[rev-vdW-DF2//r2SCAN+rVV10] bare (110) face of tungsten, H2 adsorbed on a full inhibitor layer of C6H6 (bound by C6H6 → C6H5* + ½ H2; 2.7 per nm²), simulation cell cross-section 1.48 nm² (remark: r2SCAN+rVV10 missed its lab check on layers' densities and losses): ΔE_ads for the molecularly adsorbed state (negative = stable) = -0.08 eV
[HSE06-D3(BJ)//r2SCAN+rVV10] β-phase Si3N4 (0001) facet with areal densities [Si-H] = 6.0 nm⁻² and [NH] = 6.0 nm⁻², tricarbonyl(trimethylenemethane)ruthenium adsorbed, simulation cell cross-section 1.50 nm² (remark: not checked against measurements): ΔE_ads for the molecularly adsorbed state (negative = stable) = -0.63 eV
[rev-vdW-DF2//r2SCAN+rVV10] a-TiO2 slab with 4.1 surface OH per nm², TiCl4 adsorbed on a full inhibitor layer of (dimethylamino)trimethylsilane (bound by SiMe3(NMe2) + H* → SiC3H9* + C2H7N; 3.4 per nm²), simulation cell cross-section 1.46 nm² (remark: not checked against measurements; one patch of a glass that a learned potential made): ΔE_ads for the molecularly adsorbed state (negative = stable) = -0.69 eV
[rev-vdW-DF2//r2SCAN+rVV10] bare (0001) face of cobalt, bis(ethylcyclopentadienyl)ruthenium adsorbed on a full inhibitor layer of bis(dimethylamino)dimethylsilane (bound by SiMe2(NMe2)2 → SiC6H17N2* + ½ H2; 0.7 per nm²), simulation cell cross-section 1.47 nm² (remark: not checked against measurements): ΔE_ads for the molecularly adsorbed state (negative = stable) = -0.91 eV
[optB88-vdW//r2SCAN+rVV10] Cu2O(100) with 5.6 bridging OH per nm² (a model of copper's native oxide), carrying the product of MoCp2H2 → MoH(C5H5)2* + H*, H2 adsorbed, simulation cell cross-section 1.43 nm² (remark: not checked against measurements): ΔE_ads for the molecularly adsorbed state (negative = stable) = -0.11 eV
[rev-vdW-DF2//r2SCAN+rVV10] bare c-TaN(100) (distorted), bis(ethylbenzene)molybdenum adsorbed, simulation cell cross-section 1.54 nm² (remark: not checked against measurements; a structure isn't fully relaxed; its electronic state is in doubt; the adsorbed molecule has a nearly broken bond; the ideal slab's distortion is peculiar to this cell): ΔE_ads for the molecularly adsorbed state (negative = stable) = -1.20 eV
[optB88-vdW//r2SCAN+rVV10] bare (0001) face of ruthenium, RuO4 adsorbed on a full inhibitor layer of 1-octanethiol (bound by OctSH → C8H17S* + ½ H2; 5.7 per nm²), less one molecule per cell,, simulation cell cross-section 1.57 nm² (remark: not checked against measurements; its electronic state is in doubt; the reference layer relaxed to a lower form): ΔE_ads for the molecularly adsorbed state (negative = stable) = -3.74 eV
[rev-vdW-DF2//r2SCAN+rVV10] bare (100) face of copper, MoCl5 adsorbed on a full inhibitor layer of aniline (bound by aniline → C6H6N* + ½ H2; 3.9 per nm²), less one molecule per cell,, simulation cell cross-section 1.01 nm² (remark: not checked against measurements; the inhibitors move aside, over an unknown barrier): ΔE_ads for the molecularly adsorbed state (negative = stable) = -2.94 eV
[rev-vdW-DF2//r2SCAN+rVV10] bare NiSi(010), in the setting Pnma, whose b is the shortest axis, Mo(CO)6 adsorbed, 1.13 nm² cell (remark: not checked against measurements; the slab has a lower form): ΔE_ads for the molecularly adsorbed state (negative = stable) = -1.08 eV
[rev-vdW-DF2//r2SCAN+rVV10] a-HfO2 slab with 6.7 surface OH per nm², ZrCl4 adsorbed on a full inhibitor layer of aniline (bound by aniline + OH* → C6H6N* + H2O; 4.2 per nm²), less one molecule per cell,, simulation cell cross-section 1.19 nm² (remark: not checked against measurements; includes a rearrangement of the surface; one patch of a glass that a learned potential made): ΔE_ads for the molecularly adsorbed state (negative = stable) = -1.31 eV
[r2SCAN+rVV10] amorphous Al2O3 with 7.2 OH per nm², MoOF4 adsorbed on a full inhibitor layer of bis(dimethylamino)dimethylsilane (bound by SiMe2(NMe2)2 + H* → SiC4H12N* + C2H7N; 1.8 per nm²), less one molecule per cell,, 1.11 nm² cell (remark: not checked against measurements; includes a rearrangement of the surface; one patch of a glass that a learned potential made; the slab has a lower form): ΔE_ads for the molecularly adsorbed state (negative = stable) = -1.57 eV
[optB88-vdW//r2SCAN+rVV10] bare TiN(100) surface, (1,3-cyclohexadiene)(p-cymene)ruthenium adsorbed on a full inhibitor layer of butanethiol (bound by BuSH → C4H9S* + ½ H2; 5.6 per nm²), less one molecule per cell,, simulation cell cross-section 1.78 nm² (remark: not checked against measurements; the reference layer relaxed to a lower form): ΔE_ads for the molecularly adsorbed state (negative = stable) = -0.94 eV